DFT results

1. CaCoPd2Ga4 (R-3m, no. 166): DFT (r2SCAN) net magnetization 0.14 μ_B/atom
2. TaNbCo3Al3 (P4mm, no. 99), (001) biaxial strain, ε = +1%: DFT (r2SCAN) strain-induced change in total energy 1.640 meV/atom, average of the two in-plane principal stresses (tension taken as positive) 1.939 GPa
3. LaNiSb2 (P4/nmm, no. 129): DFT (r2SCAN) E_form -0.85 eV per atom
4. AlVO4 (Cmcm): DFT (PBEsol) mh* (harmonic average over directions) 1.871 mₑ
5. WCl3Br (C2/m, no. 12), at a pressure of 2 GPa: r2SCAN+D3(BJ) a-axis lattice constant 11.60 Å, unit-cell edge length b 6.545 Å, lattice parameter c 7.870 Å, D_calc 5.448 g/cm3, average nearest-neighbor distance 2.372 Å, d_min(Br–first shell) 2.634 Å
6. LuGeTeO6 (P312): MACE-MPA-0 (machine-learned potential) Voigt–Reuss–Hill shear modulus 66.47 GPa, Young's modulus (Voigt–Reuss–Hill average) 171.8 GPa, C11 250.0 GPa, C12 115.1 GPa, C13 94.72 GPa, C33 166.4 GPa
7. MgCd2Se3 (P3m1), on the lattice of MgCd2S3: DFT (PBEsol) (remark: doubtful) average ε∞ 6.443, static refractive index n(0) averaged over directions 2.538
8. Cs3InF6 (I4/mmm, no. 139): DFT (r2SCAN) volume per atom 23.4 Å³ per atom
9. LiSbSe2 (R-3m, no. 166), constrained to the InSbSe2 lattice: DFT (PBEsol) C33 30.93 GPa, C44 5.43 GPa, Poisson's ratio from the Hill-averaged bulk and shear moduli 0.243, isotropic aggregate VP 2.780 km s⁻¹, polycrystalline shear wave velocity 1.619 km s⁻¹, Debye temperature from elastic constants 180.2 K
10. C10H11NTe (P-1, no. 2), at a pressure of 2 GPa: rVV10 (remark: doubtful: the cell isn't fully relaxed) mh* (harmonic average over directions) 1.962 mₑ
11. La2Mn2O5 (Pbam, no. 55): hybrid DFT (HSE06) net magnetization 0.89 μ_B/atom
12. WMoS3Se, nanosheet, uniaxial strain εyy = +2%, y in-plane and ⊥ shortest lattice vector: revTPSS me* 0.37 mₑ